First-principles data

A Ga atom (neighbours O at 1.81, 1.82, 1.87 and 1.92 Å; nearest metal Zn at 2.88 Å; 4.72 Å from the defect) at an O vacancy (charge +1; the missing O was bonded to 1 In, 1 Ga and 1 Zn; nearest metals In at 2.3 Å, Zn at 2.6 Å, Zn at 2.8 Å, Ga at 2.9 Å and In at 3.1 Å) in low-density a-InGaZnO4 (ρ = 5.24 g/cm³) was studied in HSE06 on r²SCAN geometries (remark: a learned potential made the glass; it may ionize in a larger cell; this form is never the stable one in HSE06), where its l = 0 component of the spin population in the atom's PAW augmentation sphere equals 0.004 electrons, its p-electron spin moment of the atom within its PAW sphere equals 0.004 electrons and its atomic d spin population ρ_d within the PAW radius equals 0.001 electrons.